Relaxed structures from a DFT study of interstitial H in ZnS (F-43m)

They can include metastable forms and reference structures, such as a clean host or a free molecule. Learned potentials proposed many of the starting structures, and made any amorphous part.

A periodic cell (HS108Zn108, charge -1), relaxed in HSE06:
217
Lattice="0 16.1704 0 -16.1704 0 0 0 0 16.1704" pbc="T T T"
Zn -2.695 2.697 0.001
Zn -5.389 5.395 0.004
Zn -13.477 8.085 0.001
Zn -8.08 8.086 0.004
Zn -2.695 8.084 -0.001
Zn -10.778 10.78 0.001
Zn -5.391 10.78 -0.001
Zn -0.005 10.779 0.004
Zn -2.697 13.47 0.004
Zn -5.39 16.168 0.001
Zn -10.828 0.048 0.067
Zn -13.427 2.646 0.067
S -9.318 1.316 1.322
S -4.043 1.347 1.348
S -14.939 1.379 1.322
S -1.365 4.063 1.347
S -12.159 4.158 1.323
S -4.045 6.747 1.349
S -14.843 6.755 1.347
S -12.128 9.433 1.348
S -6.729 9.431 1.349
S -1.357 9.435 1.349
S -9.413 12.11 1.347
S -4.041 12.119 1.349
S -12.097 14.707 1.322
S -6.72 14.803 1.347
H -12.129 1.347 1.446
S -6.727 4.056 1.353
S -9.419 6.748 1.353
S -14.837 12.117 1.352
S -1.358 14.809 1.352
Zn -13.201 0.274 2.454
Zn -11.055 2.421 2.455
Zn -2.691 0.002 2.696
Zn -5.395 2.693 2.697
Zn -0.035 2.712 2.712
Zn -8.137 5.339 2.724
Zn -13.492 5.425 2.712
Zn -2.704 5.398 2.699
Zn -10.782 8.08 2.697
Zn -5.399 8.076 2.703
Zn -0.008 8.094 2.699
Zn -13.474 10.785 2.696
Zn -8.077 10.771 2.699
Zn -2.686 10.789 2.703
Zn -10.764 13.441 2.712
Zn -16.119 13.527 2.724
Zn -5.381 13.467 2.699
Zn -8.051 16.154 2.712
S -9.517 3.959 3.957
S -4.044 4.044 4.047
S -6.753 6.722 4.035
S -1.352 6.742 4.048
S -14.824 9.434 4.047
S -9.431 9.431 4.047
S -4.042 9.433 4.042
S -6.734 12.124 4.048
S -1.332 12.143 4.034
S -4.041 14.822 4.047
S -14.738 14.907 3.956
S -6.728 1.35 4.059
S -1.358 1.345 4.059
S -14.827 4.047 4.054
S -12.126 6.748 4.059
S -12.13 12.118 4.059
S -9.429 14.819 4.054
S -12.127 1.348 4.248
Zn -8.14 2.72 5.339
Zn -10.755 5.335 5.339
Zn -13.501 13.53 5.339
Zn -16.115 16.145 5.339
Zn -5.387 0.001 5.396
Zn -2.699 2.694 5.397
Zn -5.404 5.386 5.388
Zn -0.001 5.391 5.393
Zn -13.474 8.088 5.397
Zn -8.089 8.071 5.388
Zn -2.698 8.088 5.393
Zn -16.167 10.794 5.388
Zn -10.782 10.777 5.397
Zn -5.388 10.777 5.393
Zn -8.084 13.474 5.393
Zn -2.681 13.479 5.388
Zn -13.502 2.721 5.461
Zn -10.754 16.144 5.461
S -4.043 1.347 6.747
S -6.755 4.034 6.721
S -1.353 4.047 6.744
S -14.827 6.743 6.744
S -9.441 6.72 6.721
S -4.048 6.737 6.734
S -12.128 9.433 6.747
S -6.738 9.427 6.734
S -1.347 9.439 6.734
S -14.814 12.145 6.721
S -9.428 12.123 6.744
S -4.037 12.128 6.734
S -6.733 14.819 6.744
S -1.33 14.832 6.721
S -14.852 1.342 6.766
S -9.404 1.352 6.766
S -12.123 4.071 6.766
S -12.133 14.794 6.766
Zn -13.476 0 8.085
Zn -8.072 0 8.099
Zn -10.78 2.695 8.085
Zn -5.403 2.699 8.074
Zn -0.014 2.695 8.099
Zn -13.476 5.404 8.099
Zn -8.089 5.386 8.073
Zn -2.701 5.394 8.084
Zn -10.776 8.072 8.074
Zn -5.392 8.083 8.083
Zn -0.004 8.09 8.084
Zn -13.48 10.793 8.074
Zn -8.082 10.775 8.084
Zn -2.693 10.782 8.083
Zn -16.166 13.479 8.072
Zn -10.78 13.461 8.099
Zn -5.385 13.472 8.084
Zn -2.682 16.166 8.074
S -12.128 1.347 9.436
S -6.727 1.35 9.441
S -1.358 1.345 9.441
S -14.827 4.047 9.437
S -9.429 4.046 9.437
S -4.049 4.045 9.427
S -12.126 6.748 9.441
S -6.74 6.735 9.426
S -1.351 6.741 9.431
S -14.825 9.44 9.427
S -9.431 9.426 9.427
S -4.043 9.433 9.429
S -12.13 12.117 9.441
S -6.735 12.125 9.431
S -1.345 12.13 9.426
S -14.826 14.82 9.437
S -9.428 14.818 9.437
S -4.036 14.821 9.427
Zn -10.78 -0.001 10.783
Zn -0.003 -0.001 10.781
Zn -13.476 2.696 10.783
Zn -8.083 2.696 10.781
Zn -2.7 2.7 10.779
Zn -10.779 5.392 10.781
Zn -5.393 5.392 10.777
Zn -0.003 5.393 10.783
Zn -13.48 8.09 10.779
Zn -8.084 8.082 10.777
Zn -2.696 8.086 10.779
Zn -10.775 10.775 10.779
Zn -5.389 10.779 10.779
Zn -0.002 10.783 10.777
Zn -13.477 13.473 10.781
Zn -8.083 13.472 10.783
Zn -2.692 13.473 10.777
Zn -5.385 16.165 10.779
S -14.831 1.348 12.124
S -9.424 1.347 12.124
S -4.043 1.347 12.12
S -6.735 4.047 12.127
S -1.35 4.044 12.127
S -12.129 4.051 12.124
S -14.824 6.74 12.127
S -9.429 6.74 12.127
S -4.043 6.739 12.124
S -12.128 9.433 12.12
S -6.737 9.432 12.124
S -1.349 9.433 12.124
S -14.827 12.125 12.127
S -9.431 12.125 12.127
S -4.042 12.127 12.124
S -12.127 14.814 12.123
S -6.735 14.821 12.127
S -1.35 14.819 12.127
Zn -16.162 2.705 13.486
Zn -10.778 2.698 13.467
Zn -5.383 2.697 13.469
Zn -13.485 5.381 13.486
Zn -8.087 5.388 13.479
Zn -2.694 5.391 13.475
Zn -10.779 8.092 13.469
Zn -5.391 8.085 13.473
Zn -0.002 8.084 13.475
Zn -13.477 10.773 13.469
Zn -8.084 10.781 13.475
Zn -2.695 10.78 13.473
Zn -10.771 13.483 13.486
Zn -5.391 13.474 13.475
Zn 0.001 13.477 13.479
Zn -13.478 16.167 13.467
Zn -8.094 16.16 13.486
Zn -2.702 16.168 13.469
S -12.128 1.347 14.777
S -6.72 1.344 14.806
S -1.366 1.351 14.805
S -14.809 4.028 14.832
S -9.43 4.045 14.825
S -4.044 4.048 14.821
S -6.735 6.74 14.821
S -1.348 6.738 14.822
S -12.131 6.755 14.806
S -14.828 9.434 14.821
S -9.428 9.431 14.821
S -4.043 9.433 14.819
S -12.125 12.11 14.805
S -6.738 12.128 14.822
S -1.35 12.125 14.821
S -14.826 14.82 14.825
S -9.446 14.836 14.832
S -4.042 14.818 14.821
Zn -8.051 2.705 16.161
Zn -16.158 5.377 16.162
Zn -10.77 5.425 16.161
Zn -13.486 13.44 16.161
Zn -8.098 13.488 16.162
Zn -0.035 16.16 16.161

A periodic cell (HS108Zn108, charge +1), relaxed in HSE06:
217
Lattice="0 16.1704 0 -16.1704 0 0 0 0 16.1704" pbc="T T T"
Zn -10.777 -0.001 -0.001
Zn -5.402 5.397 0.001
Zn -2.696 8.089 -0.001
Zn -13.468 13.464 0
S -14.806 1.304 1.304
S -9.433 1.348 1.348
S -4.045 1.343 1.344
S -12.124 4.037 1.342
S -6.741 4.042 1.345
S -1.391 4.059 1.304
S -14.829 6.741 1.342
S -9.432 6.738 1.347
S -4.042 6.737 1.347
S -12.127 9.433 1.347
S -6.737 9.433 1.346
S -1.347 9.432 1.348
S -14.823 12.125 1.345
S -9.433 12.128 1.346
S -4.044 12.125 1.346
S -12.129 14.823 1.347
S -6.741 14.821 1.346
S -1.352 14.821 1.344
Zn -0.447 2.248 2.248
Zn -13.361 5.505 2.621
Zn -10.764 2.696 2.697
Zn -5.407 2.688 2.688
Zn -8.083 5.394 2.694
Zn -2.729 5.396 2.717
Zn -10.751 8.115 2.689
Zn -5.394 8.088 2.694
Zn 0.001 8.101 2.697
Zn -13.472 10.782 2.694
Zn -8.081 10.785 2.691
Zn -2.699 10.779 2.694
Zn -10.777 13.471 2.694
Zn -5.407 13.458 2.688
Zn -0.007 13.459 2.688
Zn -13.469 16.136 2.717
Zn -2.762 16.104 2.692
Zn -8.086 16.166 2.694
H -15.383 3.484 3.487
S -12.125 1.343 4.037
S -6.741 1.345 4.042
S -9.43 4.044 4.044
S -4.061 4.041 4.041
S -6.739 6.74 4.041
S -1.353 6.741 4.037
S -14.822 9.436 4.044
S -9.42 9.445 4.049
S -4.046 9.434 4.04
S -12.125 12.126 4.041
S -6.741 12.124 4.046
S -1.35 12.125 4.042
S -14.825 14.804 4.041
S -9.431 14.82 4.04
S -1.391 1.304 4.06
S -12.089 6.776 4.064
S -4.07 14.796 4.058
S -14.61 4.256 4.256
Zn -5.402 0 5.398
Zn -8.083 2.693 5.394
Zn -2.73 2.717 5.396
Zn -10.749 5.4 5.4
Zn -5.404 5.398 5.399
Zn -13.465 8.117 5.4
Zn -8.078 8.093 5.394
Zn -2.708 8.098 5.395
Zn -10.772 10.788 5.394
Zn -5.391 10.781 5.393
Zn -0.002 10.782 5.394
Zn -13.467 13.461 5.399
Zn -8.084 13.474 5.393
Zn -2.695 13.464 5.398
Zn -16.149 16.136 5.396
Zn -10.768 16.157 5.395
Zn -13.36 2.621 5.506
Zn -0.074 5.505 5.506
S -14.829 1.342 6.741
S -9.432 1.347 6.738
S -4.042 1.347 6.737
S -6.739 4.041 6.74
S -1.353 4.037 6.741
S -9.42 6.748 6.748
S -4.042 6.737 6.737
S -12.118 9.445 6.748
S -6.733 9.436 6.742
S -1.348 9.433 6.738
S -14.824 12.126 6.74
S -9.43 12.132 6.742
S -4.044 12.126 6.741
S -12.129 14.823 6.737
S -6.74 14.822 6.741
S -1.349 14.823 6.737
S -12.089 4.064 6.777
S -14.802 6.777 6.777
Zn -2.696 -0.001 8.089
Zn -10.751 2.689 8.115
Zn -5.394 2.694 8.089
Zn 0.001 2.696 8.102
Zn -13.465 5.4 8.117
Zn -8.078 5.394 8.093
Zn -2.708 5.395 8.098
Zn -10.772 8.093 8.093
Zn -5.389 8.089 8.089
Zn -0.006 8.115 8.115
Zn -13.472 10.788 8.093
Zn -8.082 10.783 8.089
Zn -2.698 10.781 8.089
Zn -10.777 13.476 8.089
Zn -5.392 13.474 8.088
Zn -0.001 13.471 8.089
Zn -13.471 16.157 8.098
Zn -8.085 16.168 8.089
S -12.127 1.347 9.433
S -6.738 1.346 9.433
S -1.348 1.348 9.432
S -14.822 4.044 9.436
S -9.42 4.049 9.445
S -4.046 4.04 9.434
S -12.118 6.748 9.445
S -6.733 6.742 9.436
S -1.348 6.738 9.433
S -14.817 9.446 9.445
S -9.428 9.438 9.438
S -4.042 9.434 9.434
S -12.124 12.132 9.436
S -6.736 12.13 9.435
S -1.349 12.128 9.433
S -14.825 14.82 9.434
S -9.432 14.824 9.434
S -4.042 14.823 9.431
Zn -13.472 2.693 10.782
Zn -8.081 2.691 10.785
Zn -2.699 2.693 10.78
Zn -10.772 5.394 10.788
Zn -5.391 5.393 10.782
Zn -0.002 5.394 10.782
Zn -13.472 8.093 10.788
Zn -8.082 8.089 10.783
Zn -2.698 8.088 10.781
Zn -10.777 10.783 10.783
Zn -5.391 10.781 10.781
Zn -0.004 10.785 10.785
Zn -13.473 13.474 10.782
Zn -8.085 13.475 10.781
Zn -2.7 13.473 10.778
Zn -10.777 16.168 10.781
Zn -5.392 16.166 10.778
Zn -0.002 16.166 10.78
S -14.823 1.345 12.125
S -9.433 1.346 12.128
S -4.044 1.346 12.125
S -12.125 4.042 12.126
S -6.741 4.046 12.124
S -1.35 4.042 12.125
S -14.824 6.74 12.126
S -9.429 6.742 12.132
S -4.043 6.741 12.126
S -12.124 9.436 12.132
S -6.736 9.435 12.13
S -1.349 9.433 12.128
S -14.819 12.124 12.124
S -9.431 12.13 12.13
S -4.043 12.128 12.128
S -12.124 14.822 12.126
S -6.738 14.823 12.128
S -1.349 14.821 12.125
Zn -13.468 0 13.464
Zn -10.777 2.694 13.471
Zn -5.407 2.687 13.459
Zn -0.007 2.688 13.459
Zn -13.467 5.399 13.461
Zn -8.084 5.393 13.475
Zn -2.695 5.397 13.464
Zn -10.777 8.089 13.476
Zn -5.391 8.087 13.474
Zn -0.001 8.089 13.471
Zn -13.473 10.782 13.474
Zn -8.085 10.781 13.475
Zn -2.699 10.778 13.473
Zn -10.778 13.474 13.474
Zn -5.394 13.472 13.472
Zn -0.008 13.458 13.459
Zn -8.087 16.166 13.473
Zn -2.704 16.161 13.465
S -12.129 1.347 14.823
S -6.741 1.346 14.821
S -1.352 1.343 14.821
S -14.825 4.041 14.804
S -9.431 4.04 14.82
S -4.07 4.058 14.796
S -12.129 6.737 14.823
S -6.74 6.741 14.822
S -1.348 6.737 14.823
S -14.825 9.434 14.82
S -9.432 9.434 14.824
S -4.042 9.43 14.824
S -12.124 12.126 14.822
S -6.738 12.128 14.823
S -1.349 12.125 14.821
S -14.808 14.796 14.796
S -9.435 14.823 14.823
S -4.045 14.821 14.821
Zn -13.469 2.717 16.136
Zn -2.761 2.692 16.104
Zn -16.149 5.396 16.136
Zn -0.003 16.104 16.104
Zn -8.086 2.694 16.166
Zn -10.768 5.395 16.157
Zn -13.471 8.098 16.157
Zn -8.085 8.088 16.168
Zn -10.777 10.781 16.168
Zn -5.392 10.778 16.166
Zn -0.001 10.78 16.167
Zn -8.087 13.473 16.166
Zn -2.704 13.465 16.161
Zn -5.4 16.161 16.161

A periodic cell (HS108Zn108, net moment 1 μB), relaxed in HSE06:
217
Lattice="0 16.1704 0 -16.1704 0 0 0 0 16.1704" pbc="T T T"
Zn -10.786 0 0
Zn -10.784 5.385 -0.001
Zn -5.394 5.39 0
Zn -13.48 8.081 -0.001
Zn -2.695 8.08 0
Zn -13.476 13.471 0
S -14.832 1.265 1.264
S -9.44 1.349 1.349
S -4.066 1.33 1.33
S -12.141 4.041 1.349
S -6.742 4.041 1.345
S -1.431 4.033 1.264
S -14.824 6.724 1.349
S -9.431 6.737 1.342
S -4.044 6.735 1.348
S -12.128 9.434 1.342
S -6.739 9.43 1.344
S -1.345 9.425 1.349
S -14.825 12.123 1.345
S -9.436 12.126 1.344
S -4.05 12.116 1.343
S -12.13 14.821 1.348
S -6.75 14.815 1.343
S -1.365 14.8 1.33
Zn -0.216 2.48 2.477
Zn -8.09 -0.001 2.692
Zn -10.786 2.699 2.699
Zn -5.397 2.686 2.686
Zn -8.089 5.39 2.694
Zn -2.7 5.372 2.69
Zn -13.372 5.493 2.687
Zn -16.166 8.079 2.699
Zn -10.732 8.133 2.685
Zn -5.392 8.083 2.692
Zn -13.475 10.777 2.694
Zn -8.075 10.791 2.687
Zn -2.696 10.775 2.692
Zn -10.782 13.473 2.692
Zn -5.408 13.457 2.684
Zn -0.009 13.468 2.686
Zn -2.757 16.109 2.671
Zn -13.493 16.165 2.69
H -15.417 3.449 3.438
S -12.141 1.349 4.041
S -6.742 1.345 4.04
S -1.428 1.266 4.032
S -9.437 4.045 4.045
S -4.052 4.036 4.036
S -6.739 6.737 4.041
S -1.346 6.724 4.041
S -14.82 9.428 4.045
S -4.043 9.429 4.04
S -12.128 12.126 4.041
S -6.74 12.125 4.047
S -1.35 12.123 4.04
S -14.829 14.814 4.036
S -9.436 14.822 4.04
S -4.076 14.789 4.047
S -12.047 6.818 4.062
S -9.405 9.46 4.051
S -14.481 4.384 4.385
Zn -10.784 -0.001 5.385
Zn -5.394 0 5.389
Zn -8.089 2.694 5.39
Zn -2.699 2.691 5.372
Zn -10.762 5.406 5.406
Zn -5.393 5.388 5.388
Zn -13.459 8.104 5.406
Zn -8.075 8.092 5.393
Zn -2.696 8.081 5.385
Zn -10.773 10.791 5.393
Zn -5.387 10.78 5.389
Zn -0.001 10.777 5.39
Zn -13.477 13.472 5.388
Zn -8.086 13.478 5.389
Zn -2.695 13.472 5.389
Zn -0.004 16.166 5.372
Zn -13.372 2.686 5.493
Zn -0.009 5.493 5.493
S -14.824 1.349 6.725
S -9.431 1.342 6.737
S -4.044 1.348 6.734
S -6.739 4.041 6.737
S -1.346 4.041 6.725
S -4.042 6.734 6.734
S -6.73 9.437 6.742
S -1.353 9.434 6.737
S -14.824 12.126 6.737
S -9.428 12.136 6.742
S -4.043 12.127 6.737
S -12.131 14.823 6.734
S -6.738 14.822 6.737
S -1.346 14.822 6.734
S -12.048 4.063 6.817
S -14.803 6.818 6.817
S -9.413 6.752 6.752
S -12.113 9.452 6.752
Zn -13.48 -0.001 8.081
Zn -2.695 0 8.079
Zn -16.166 2.699 8.079
Zn -10.732 2.686 8.133
Zn -5.392 2.693 8.083
Zn -13.459 5.406 8.103
Zn -8.075 5.393 8.092
Zn -2.696 5.385 8.081
Zn -10.771 8.094 8.094
Zn -5.385 8.085 8.084
Zn -0.009 8.133 8.133
Zn -13.472 10.791 8.092
Zn -8.082 10.783 8.085
Zn -2.699 10.781 8.082
Zn -10.781 13.48 8.085
Zn -5.391 13.474 8.082
Zn -0.002 13.473 8.083
Zn -8.085 16.166 8.082
S -12.128 1.342 9.434
S -6.739 1.345 9.429
S -1.345 1.349 9.425
S -14.82 4.045 9.428
S -4.043 4.041 9.429
S -6.73 6.742 9.436
S -1.353 6.738 9.434
S -9.425 9.44 9.44
S -4.041 9.433 9.432
S -12.123 12.136 9.436
S -6.736 12.129 9.433
S -1.35 12.126 9.429
S -14.824 14.822 9.429
S -9.433 14.824 9.432
S -4.043 14.822 9.425
S -9.405 4.051 9.46
S -12.113 6.752 9.452
S -14.814 9.46 9.46
Zn -0.003 -0.001 10.775
Zn -13.475 2.694 10.777
Zn -8.075 2.687 10.79
Zn -2.696 2.692 10.775
Zn -10.773 5.393 10.79
Zn -5.387 5.389 10.779
Zn 0 5.39 10.777
Zn -13.472 8.092 10.79
Zn -8.082 8.086 10.783
Zn -2.699 8.083 10.781
Zn -10.78 10.783 10.783
Zn -5.392 10.777 10.777
Zn -0.008 10.791 10.79
Zn -13.476 13.478 10.78
Zn -8.088 13.473 10.777
Zn -2.702 13.47 10.771
Zn -10.782 16.166 10.781
Zn -5.395 16.163 10.771
S -14.825 1.345 12.123
S -9.436 1.345 12.126
S -4.05 1.343 12.115
S -12.128 4.041 12.126
S -6.741 4.047 12.124
S -1.35 4.041 12.123
S -14.824 6.737 12.126
S -9.428 6.742 12.135
S -4.043 6.738 12.127
S -12.123 9.437 12.135
S -6.736 9.433 12.129
S -1.35 9.43 12.126
S -14.818 12.125 12.124
S -9.432 12.129 12.129
S -4.045 12.124 12.123
S -12.128 14.822 12.127
S -6.742 14.821 12.123
S -1.352 14.815 12.115
Zn -13.476 0 13.471
Zn -10.782 2.693 13.473
Zn -5.409 2.684 13.456
Zn -0.009 2.686 13.468
Zn -13.477 5.388 13.472
Zn -8.086 5.389 13.478
Zn -2.695 5.39 13.471
Zn -10.781 8.085 13.48
Zn -5.391 8.082 13.474
Zn -0.002 8.083 13.473
Zn -13.476 10.779 13.478
Zn -8.088 10.777 13.473
Zn -2.702 10.771 13.47
Zn -10.783 13.474 13.474
Zn -5.398 13.467 13.467
Zn -0.011 13.456 13.456
Zn -8.094 16.163 13.47
Zn -2.71 16.155 13.455
S -12.13 1.348 14.821
S -6.75 1.343 14.815
S -1.365 1.33 14.799
S -14.829 4.036 14.813
S -9.436 4.041 14.822
S -4.077 4.047 14.788
S -12.131 6.734 14.823
S -6.738 6.738 14.821
S -1.347 6.735 14.821
S -14.824 9.429 14.822
S -9.433 9.433 14.824
S -4.043 9.426 14.822
S -12.128 12.127 14.822
S -6.742 12.124 14.82
S -1.352 12.116 14.815
S -14.818 14.789 14.788
S -9.439 14.822 14.822
S -4.052 14.813 14.813
Zn -2.758 2.671 16.107
Zn -0.023 16.108 16.107
Zn -13.493 2.69 16.166
Zn -8.09 2.692 16.169
Zn -0.005 5.372 16.166
Zn -8.085 8.083 16.166
Zn -10.783 10.781 16.166
Zn -5.395 10.771 16.163
Zn -0.003 10.775 16.169
Zn -8.094 13.47 16.163
Zn -2.71 13.455 16.155
Zn -5.41 16.155 16.155

A periodic cell (HS108Zn108, charge +1), relaxed in HSE06:
217
Lattice="0 16.1704 0 -16.1704 0 0 0 0 16.1704" pbc="T T T"
Zn -0.02 0.007 0.005
Zn -13.484 2.738 0.025
Zn -2.698 2.708 0.002
Zn -8.022 2.77 0
Zn -0.007 5.403 0.002
Zn -13.482 8.092 0.002
Zn -8.085 8.095 0.002
Zn -2.703 8.09 -0.001
Zn -10.785 10.773 0.005
Zn -5.389 10.786 0.002
Zn -8.054 13.478 0.024
Zn -2.7 13.48 0.002
H -11.574 15.392 0.793
S -14.829 1.362 1.344
S -12.129 4.07 1.349
S -1.352 4.055 1.348
S -14.828 6.748 1.349
S -6.738 9.44 1.348
S -9.431 12.134 1.344
S -4.044 12.134 1.349
S -6.722 14.834 1.348
S -9.392 1.4 1.367
S -4.043 1.359 1.35
S -6.714 4.079 1.365
S -9.433 6.75 1.35
S -4.042 6.75 1.354
S -12.132 9.439 1.352
S -1.363 9.429 1.356
S -14.865 12.098 1.372
S -1.354 14.83 1.352
S -12.345 14.619 1.564
Zn -2.7 0.01 2.702
Zn -10.805 2.738 2.704
Zn -5.382 2.704 2.705
Zn -0.016 2.717 2.703
Zn -13.487 5.413 2.706
Zn -8.089 5.41 2.705
Zn -2.7 5.4 2.701
Zn -10.782 8.092 2.702
Zn -5.393 8.093 2.701
Zn -0.011 8.086 2.702
Zn -13.489 10.757 2.708
Zn -8.076 10.777 2.703
Zn -2.706 10.781 2.702
Zn -5.38 13.476 2.706
Zn -0.035 13.474 2.708
Zn -8.054 16.158 2.704
Zn -13.594 0.083 2.813
Zn -10.71 13.369 2.813
S -12.125 1.362 4.049
S -6.741 1.357 4.045
S -1.351 1.357 4.046
S -14.825 4.051 4.045
S -9.435 4.051 4.045
S -4.044 4.052 4.049
S -12.13 6.748 4.048
S -6.74 6.749 4.049
S -1.354 6.742 4.049
S -9.435 9.441 4.046
S -4.05 9.439 4.049
S -6.741 12.138 4.045
S -9.431 14.838 4.049
S -4.044 14.833 4.048
S -14.836 9.429 4.055
S -12.152 12.098 4.085
S -1.363 12.127 4.055
S -14.865 14.811 4.085
Zn -10.785 0.007 5.409
Zn -5.389 0.01 5.396
Zn -0.033 0.015 5.423
Zn -13.483 2.717 5.406
Zn -8.087 2.705 5.397
Zn -2.699 2.707 5.396
Zn -10.782 5.403 5.396
Zn -5.392 5.4 5.395
Zn -0.007 5.398 5.397
Zn -13.482 8.086 5.401
Zn -8.086 8.094 5.396
Zn -2.701 8.091 5.397
Zn -10.778 10.759 5.423
Zn -5.394 10.785 5.397
Zn -0.011 10.781 5.401
Zn -13.489 13.474 5.425
Zn -8.076 13.479 5.406
Zn -2.706 13.48 5.401
S -14.826 1.357 6.741
S -9.436 1.357 6.74
S -4.046 1.358 6.74
S -12.129 4.055 6.742
S -6.741 4.051 6.738
S -1.352 4.051 6.742
S -14.83 6.742 6.744
S -9.434 6.747 6.74
S -4.048 6.745 6.743
S -6.742 9.441 6.741
S -1.356 9.437 6.746
S -9.435 12.136 6.741
S -4.05 12.133 6.744
S -12.132 14.83 6.744
S -6.738 14.834 6.742
S -12.137 9.429 6.753
S -14.836 12.127 6.753
S -1.363 14.826 6.753
Zn -13.482 0.01 8.09
Zn -8.084 0.01 8.088
Zn -2.703 0.013 8.093
Zn -10.782 2.708 8.088
Zn -5.391 2.708 8.086
Zn -0.007 2.707 8.089
Zn -13.481 5.4 8.089
Zn -8.084 5.401 8.086
Zn -2.699 5.4 8.089
Zn -10.779 8.09 8.093
Zn -5.393 8.093 8.089
Zn -0.007 8.091 8.091
Zn -13.482 10.781 8.096
Zn -8.086 10.786 8.089
Zn -2.701 10.786 8.091
Zn -10.782 13.48 8.09
Zn -5.393 13.482 8.089
Zn -0.011 13.48 8.096
S -12.131 1.359 9.433
S -6.739 1.358 9.433
S -1.351 1.358 9.436
S -14.829 4.052 9.434
S -9.434 4.053 9.433
S -4.046 4.052 9.435
S -6.741 6.747 9.435
S -1.353 6.745 9.437
S -12.134 6.75 9.432
S -14.83 9.438 9.44
S -9.434 9.442 9.436
S -4.048 9.44 9.437
S -12.13 12.134 9.434
S -6.74 12.133 9.434
S -1.354 12.133 9.44
S -14.828 14.833 9.434
S -9.433 14.832 9.433
S -4.042 14.828 9.432
Zn -10.776 0.016 10.767
Zn -5.376 0.017 10.766
Zn -0.007 0.01 10.779
Zn -13.486 2.703 10.772
Zn -8.079 2.713 10.773
Zn -2.696 2.708 10.781
Zn -10.776 5.416 10.766
Zn -5.39 5.403 10.78
Zn -0.006 5.4 10.782
Zn -13.481 8.093 10.782
Zn -8.084 8.096 10.781
Zn -2.699 8.093 10.783
Zn -10.782 10.786 10.779
Zn -5.392 10.787 10.782
Zn -0.007 10.785 10.784
Zn -13.487 13.476 10.769
Zn -8.089 13.477 10.772
Zn -2.7 13.482 10.782
S -14.825 1.357 12.131
S -9.432 1.361 12.128
S -4.043 1.358 12.129
S -12.146 4.079 12.104
S -6.739 4.054 12.129
S -1.348 4.051 12.131
S -14.829 6.749 12.13
S -9.434 6.75 12.129
S -4.046 6.747 12.131
S -12.129 9.44 12.128
S -6.741 9.444 12.131
S -1.352 9.441 12.132
S -14.825 12.138 12.131
S -9.435 12.138 12.131
S -4.044 12.133 12.13
S -12.129 14.834 12.112
S -6.714 14.817 12.103
S -1.352 14.834 12.128
Zn -8.022 0.012 13.412
Zn -10.78 2.77 13.412
Zn -10.805 13.479 13.444
Zn -13.484 16.157 13.444
Zn -2.698 0.01 13.474
Zn -5.383 2.713 13.469
Zn -0.007 2.705 13.477
Zn -13.486 5.41 13.479
Zn -8.079 5.41 13.469
Zn -2.696 5.401 13.474
Zn -10.782 8.095 13.474
Zn -5.391 8.096 13.474
Zn -0.007 8.093 13.476
Zn -13.483 10.777 13.465
Zn -8.087 10.786 13.477
Zn -2.699 10.786 13.476
Zn -5.382 13.477 13.479
Zn -0.016 13.48 13.465
S -12.147 1.4 14.782
S -6.739 1.361 14.822
S -1.35 1.356 14.826
S -14.825 4.051 14.825
S -9.432 4.054 14.822
S -4.043 4.053 14.824
S -12.131 6.75 14.823
S -6.739 6.75 14.824
S -1.351 6.747 14.824
S -14.826 9.441 14.825
S -9.436 9.442 14.826
S -4.046 9.442 14.824
S -12.125 12.134 14.821
S -6.741 12.138 14.825
S -1.351 12.136 14.825
S -14.829 14.838 14.821
S -9.392 14.815 14.782
S -4.043 14.832 14.823
Zn -10.337 0.455 15.727
Zn -13.594 13.369 16.1
Zn -5.377 0.016 16.166
Zn -10.776 5.415 16.166
Zn -5.376 5.416 16.166
Zn -0.033 10.759 16.167
